DFT results

LAK on r2SCAN geometries run on amorphous InGaZnO4 of low density (5.24 g/cm³), O atom (bonded to 1 In and 3 Zn; 2.96 Å from the defect) at interstitial H (charge +1; as a hydroxyl; nearest metals Ga at 2.4 Å, Zn at 2.7 Å, Zn at 2.9 Å, Zn at 2.9 Å and Ga at 3.1 Å) (remark: such values missed their lab check; a learned potential made the glass) finished: nuclear quadrupole coupling constant C_Q of ¹⁷O = 2.95 MHz